Computed values

When Rh2Co in P-3m1 is calculated with PET-OMat-S (machine-learned potential), the bulk modulus is 222 GPa.

When Hf2Nb2Ti3C7 in R-3m is calculated with DFT (PBEsol), the bulk modulus is 274 GPa.